According to HSE06, the Al4InP4As (11-20) surface (No. 160) (7.9 Å thick film) has an ionization potential (IP) of 6.1 eV.
At the r2SCAN+D3(BJ) level, a sheet of ZrSn2SSe5 (Cm) (1 layer) shows an ionization potential (IP) of 6.2 eV.
At the GGA-PBEsol level, the AuAgK2Te2 (11-20) surface (No. 187) (9.4 Å thick film) shows an ionization potential (IP) of 4.6 eV.
According to HSEsol, the AlIrBaO6 (11-20) surface (No. 149) (7.6 Å thick film) has an ionization potential (IP) of 6.9 eV.
At the GGA-PBEsol level, the Cs5F4Cl (100) surface (No. 12) (12.5 Å thick film) shows an ionization potential (IP) of 4.7 eV.
At the EV93 level, the (010) surface of GaAl2As2Sb (Imm2) (18.5 Å film) shows an ionization potential (IP) of 4.5 eV.
At the r²SCAN level, the (010) surface of InGa2As2Sb (Cm) (6.3 Å film) shows an ionization potential (IP) of 5.1 eV.
At the HSE06 level, a (001)-oriented surface of low cristobalite (SiO2) (7.0 Å thick film) shows an ionization potential (IP) of 9.3 eV. As measured, SiO2 (amorphous) has an ionisation energy of 9.4 eV.
At the optB88-vdW level, the (100) surface of Ga4AlN3P2 (C2) (7.7 Å film) (remark: doubtful: the cells may differ in a second way, such as a distortion that only some of them made, so their differences needn't come from the stated change) shows an ionization potential (IP) of 5.6 eV.
At the HSE06+D3(BJ) level, a two-dimensional structure of Bi2Sc2Sb2Te9 (No. 8) (1-layer-thick film) shows an ionization potential (IP) of 5.4 eV.
At the GGA-PBEsol level, the (110) surface of RbHgF2Br (P21/m) (11.7 Å film) shows an ionization potential (IP) of 6.8 eV.
According to HSE06, a (010) film of MgCdS2 (about 13 Å thick) has an ionization potential (IP) of 5.8 eV.
According to LDA+U, the Ni2CoNaO6 (010) surface (No. 12) (12.5 Å thick film) has an ionization potential (IP) of 6.2 eV.
According to HSE06, a slab model of the (001) surface of NiIrO4 (thickness ≈ 10 Å, indices referred to the ordered cell, S substituted for the outermost O) (remark: doubtful: the cells may be in different spin or electronic states, so their differences needn't come from the stated change) has an ionization potential (IP) of 6.1 eV.
At the r2SCAN+D3(BJ)-ATM level, the IrLi4O4 (101) surface (No. 87) (9.8 Å thick film) (remark: not the ground state) shows an ionization potential (IP) of 4.4 eV.
According to GGA-PBEsol, the (010) surface of MgTe2 (Pnnm) (10.6 Å film) has an ionization potential (IP) of 4.7 eV.
According to HSE06, the (100) surface of LaY4P5 (Immm) (8.0 Å film) has an ionization potential (IP) of 4.0 eV.
According to HSE12, the TaSnO3 (100) surface (No. 5) (7.7 Å thick film) has an ionization potential (IP) of 6.0 eV.
According to vdW-DF3-opt1, the InSeO3F (001) surface (No. 2) (13.1 Å thick film) has an ionization potential (IP) of 7.2 eV.
According to HSE06+D3(BJ), a two-dimensional structure of BiSbSeTe2 (No. 166) (number of layers: 3) (remark: doubtful) has an ionization potential (IP) of 5.2 eV.
At the HSE06+D3 level, a two-dimensional structure of InSb3S6 (No. 36) (1-layer-thick film) shows an ionization potential (IP) of 6.4 eV.
According to HSEsol, the ordered Ge0.5Si2.5C (11-20) surface (No. 156) (6.7 Å thick film) (remark: doubtful: this k-mesh is coarse for a metal) has an ionization potential (IP) of 5.0 eV.
According to HSE06, the ordered Sr0.8Ca0.2O (110) surface (No. 87) (11.3 Å thick film) has an ionization potential (IP) of 4.2 eV.
According to r²SCAN, the KRbS (010) surface (No. 62) (9.9 Å thick film) has an ionization potential (IP) of 3.2 eV.